near-interface O vacancy in SiO2/4H-SiC(11-20), distance to interface 2 = 4.0 Å, in a-SiO2, Si coordination number 2 by TASK (remark: one site in one model; not converged with the cell's size; the same calculation in HSE06 missed its lab check) -> effective correlation energy U_eff at charge state +1 -0.80 eV
gas-phase EI fragmentation pathway ZnH(CF3) + e⁻ → [ZnH]⁺ + CF3 + 2e⁻ by B2GP-PLYP-D3(BJ)//ωB97X-D3(BJ) (remark: not checked against measurements) -> thermodynamic threshold energy at 0 K 10.96 eV
Si(001)-(2×1), bare except at the reaction site, reaction Cl* + H* → HCl(g) (recombinative desorption) at the two atoms of one dimer (Si-Cl and Sn-H), surface supercell of 2.36 nm² by r2SCAN+rVV10 (remark: not checked against measurements) -> net reaction energy to the desorbed, separated products 2.10 eV, reaction energy ΔE before by-product desorption, products adsorbed 1.73 eV, product desorption energy 0.37 eV
amorphous oxide with a metal composition of In:Ga:Zn = 1:2:1, O atom (bonded to 2 In, 1 Ga and 1 Zn; 3.85 Å from the defect) at interstitial H (charge +1; as a hydroxyl; nearest metals Zn at 2.5 Å, Zn at 2.5 Å, Zn at 2.5 Å, Ga at 3.2 Å and Ga at 3.2 Å) by r²SCAN (remark: such values missed their lab check; a learned potential made the glass; the sign means little, as η is near 1) -> ¹⁷O NMR quadrupolar coupling parameter C_Q 1.81 MHz, EFG asymmetry parameter η 0.92
Si(100)-(2×1):Cl with one Cl on each dimer atom, etch step (*Ge)2SiCl2 + Cl(g) → (*Ge)SiCl3 + *Ge• (Cl• breaking the Si-Ge back bond, from the Si side; once the site has reacted with 1 Cl2; Ge in place of two of the site's Si neighbours), cell area 1.18 nm² by rev-vdW-DF2//r2SCAN+rVV10 (remark: not checked against measurements; includes the strain of a crowded layer; the path was followed in a higher electronic state; without the halogen atom's spin-orbit coupling) -> reaction energy relative to the separated reactants -2.60 eV
the gas-phase dissociation PbS2 → PbS + S by r2SCAN-D4//ωB97X-D3(BJ) (remark: not checked against measurements) -> energy required to break the bond at T = 0 K 1.92 eV
RuAl (Pm-3m, No. 221), under equibiaxial tensile strain in the (111) plane, relaxed along the normal by r²SCAN (remark: run without spin, though a magnetic state lies lower at the highest stress) -> εzz at εxx = εyy = 0.8% -0.5 %, εzz at εxx = εyy = 2% -1.2 %, εzz at εxx = εyy = 4% -2.1 %, εzz at εxx = εyy = 6% -2.9 %, εzz at εxx = εyy = 8% -3.6 %
amorphous SiO2 with 4.1 OH per nm², reaction O-[C2H6ClSi]* + MoCl5 → O-MoCl4* + [C2H6ClSi]Cl at a full inhibitor layer of dichlorodimethylsilane (bound by SiMe2Cl2 + H* → SiC2H6Cl* + HCl; 2.8 per nm²), 1.45 nm² cell, gas at 10 Pa by transition-state theory on r2SCAN+rVV10 (remark: not checked against measurements; an unconfirmed saddle; one patch of a glass that a learned potential made; the slab has a lower form; with estimated vibrations) -> log10(r_net / s⁻¹) per site at 250 °C, competing reactions neglected -22.4, log10(r_net / s⁻¹) per site at 400 °C, competing reactions neglected -17.9, log10(r_net / s⁻¹) per site at 550 °C, competing reactions neglected -14.9
CaIr2Ge2 (I4/mmm, No. 139), r2SCAN lattice parameters and atomic positions by r2SCAN+SOC + Boltzmann transport with a constant mean free path (remark: not checked against measurements) -> transverse Lorentz-force magnetoresistance Δρ/ρ (mean over three axes, B × MFP = 100 T nm) 0.39 %, transverse Lorentz-force magnetoresistance Δρ/ρ (mean over three axes, B × MFP = 1000 T nm) 16 %, longitudinal orbital MR (three-axis average, field × mean free path = 100 T nm) 0.14 %, longitudinal orbital MR (three-axis average, field × mean free path = 1000 T nm) 7.3 %
isolated neutral Mn–Ge atom pair, lowest electronic state identified by scalar-relativistic r2SCAN -> energy of the next electron configuration found above the lowest at 1.3 Å separation 0.10 eV, energy of the next electron configuration found above the lowest at 1.4 Å separation 0.06 eV, energy of the next electron configuration found above the lowest at 1.5 Å separation 0.18 eV, energy of the next electron configuration found above the lowest at 1.6 Å separation 0.45 eV, energy of the next electron configuration found above the lowest at 1.8 Å separation 0.89 eV, energy of the next electron configuration found above the lowest at 2 Å separation 0.90 eV
Ba-doped polar orthorhombic ZrO2 (Pca2₁) with Ba on 3.12% of cation sites and charge-compensating vacancies on 1.56% of O sites, (001) film, biaxial strain ε = -1%, one quasi-random cation arrangement in a Zr31BaO63 cell by PBEsol (remark: not checked against measurements) -> lattice constant a 5.223 Å, lattice parameter b 5.002 Å, c lattice parameter 5.132 Å
interstitial hydrogen near the interface of SiO2 with Si0.75Ge0.25(001) pseudomorphically strained to Si, amorphous SiO2 layer, 1.9 Å away from interface 2, bonded to 1 oxygen when the charge is +1 and to 1 silicon when it is -1 by TASK (remark: one site in one model; a lower state of another sort isn't counted; its depth differs with its charge; the same calculation in HSE06 missed its lab check) -> Et − Ev (+1/-1), Si0.75Ge0.25 0.27 eV
gaseous SnH, name: tin monohydride by ωB97M-V//ωB97X-D3(BJ) -> proportion of Sn 5p character in the vertically ionised molecular orbital 97 %, √⟨r²⟩ of the orbital emptied upon vertical ionization 1.8 Å
gas-phase dissociative electron attachment e⁻ + EtC≡CEt → CH3CH2CCCH2 + CH3⁻, parent molecule: 3-hexyne by ωB97M-V//ωB97X-D3(BJ) (remark: not checked against measurements) -> thermodynamic threshold energy at 0 K 3.21 eV
a-InGaZnO (In:Ga:Zn = 2:1:1) with one O atom replaced by F, O site, d(O–Ga) = 1.86, 1.90 Å and d(O–In) = 2.05 Å in the pristine structure, EF = E_CBM, chemical potentials from ½F2 and ½O2 by r²SCAN (remark: a learned potential made the glass; not checked against measurements; one site in one model) -> formation energy in charge state +1 -1.23 eV
layered hexagonal (held flat) AlN with Er on 41.7% of the cation sites, stress-free, one quasi-random Al28Er20N48 cell by r²SCAN (remark: not checked against measurements) -> energy relative to the wurtzite phase 161.9 meV per formula unit
fragmentation of an isolated HfF(NH3) molecule into HfF⁻ and NH3 upon electron attachment by ωB97M-V//ωB97X-D3(BJ) (remark: not checked against measurements) -> thermodynamic threshold energy at 0 K 0.86 eV
IrCuAl2 (Cmme, No. 67), structure optimized with r2SCAN, axes chosen so that b > c > a by r2SCAN+SOC -> Fermi velocity averaged over the Fermi surface 5.67 ×10⁵ m/s
Ge(100)-(2×1) surface made up of H–Ge–Ge–OH dimers with all OH groups on one side of the row, band of the umbrella of CH3 bonded to Si (3 modes per cell) at the reacting site after the step O-H* + SiMe3(NMe2) → O-SiMe3* + HNMe2, simulation cell of 1.3 nm² by rev-vdW-DF2 (remark: not checked against measurements; the product may have lower forms) -> absolute IR intensity A per cell (E-field perpendicular to the surface) 16 km/mol
amorphous oxide with a metal composition of In:Ga:Zn = 1:3:6, O atom (neighbours Ga at 1.82 Å (which has 4 O), Ga at 1.87 Å (4 O), Zn at 2.01 Å (4 O); 2.41 Å from the defect) at interstitial H (charge -1; as H on metal; nearest metals Ga at 1.7 Å, Zn at 1.8 Å, Ga at 2.2 Å, Ga at 2.6 Å and In at 3.5 Å) by HSE06 on r2SCAN geometries (remark: such values missed their lab check; a learned potential made the glass; usually not the lowest form at this charge) -> ¹⁷O NMR quadrupolar coupling parameter C_Q 5.39 MHz, EFG asymmetry parameter η 0.18
a free-standing (001) film of 6 cation layers cut from tetragonal (P42/nmc) Hf0.5Zr0.5O2, indexed on a 3.6 × 3.6 × 5.2 Å cell, Hf and Zr in alternate planes, with 2 NH3 taken up on each face per 26 Å² cell by one-shot HSE06 on r2SCAN+rVV10 orbitals and geometries (remark: not checked against measurements; the lowest empty level may be a vacuum state; it may have no barrier to the lower form; sensitive to the arrangement of H; only metastable; the k-mesh can miss a band edge) -> depth of the conduction band minimum below the vacuum level, averaged over both faces 0.64 eV, calculated bandgap (counting any surface states) 4.51 eV
MoOBr2 adsorbate on Mo3Si(110), Si-terminated by optB88-vdW//rev-vdW-DF2 (remark: the same calculation in rev-vdW-DF2 missed its lab check) -> ΔE_ads (negative for stable adsorption) -4.09 eV, formation energy referenced to solid Mo and gas-phase HBr, H2O and H2 -3.47 eV
clean Ru(0001) surface, surface Ru atom (bonded to 9 Ru, and to 2 C and Ru of the adsorbate; 0.1 Å above the adsorbate-free surface's top heavy atom) beside intact adsorbed (benzene)(1,3-cyclohexadiene)ruthenium, surface concentration Γ = 0.99 nm⁻² by r2SCAN on r2SCAN+rVV10 geometries (remark: partly dissociated, with a bond stretched by over 18%; at best metastable, as a reacted form is lower) -> Bader atomic charge q(Ru) in the electronic ground state 0.07 e, Bader charge on core-ionised Ru, counting the hole's positive charge -0.22 e
bare Ru(0001) versus AlN(0001), with NH2 on three in four of the top Al atoms and NH3 on the rest, initial uptake of bis(ethylcyclopentadienyl)ruthenium after the inhibitor aniline (100 Pa; a full layer wherever it stays), precursor at 10 Pa by transition-state theory on optB88-vdW//r2SCAN+rVV10 (no better than guessing on published processes) (remark: r2SCAN+rVV10 missed its lab check on sticking probabilities; first steps on ideal surfaces, not a film's selectivity; this approach missed its lab check on selectivity; uptake on AlN may be too low; uptake on Ru(0001) may be too high) -> base-10 logarithm of the uptake rate on Ru(0001) relative to AlN at 150 °C 32.4, base-10 logarithm of the uptake rate on Ru(0001) relative to AlN at 250 °C 27.1, base-10 logarithm of the uptake rate on Ru(0001) relative to AlN at 350 °C 23.4